Computed values

Q: What does r²SCAN give for Zr$_4$BN$_3$ (No. 221)?
A: The lowest optical phonon at the zone centre (negative if imaginary) is 202.1 cm⁻¹.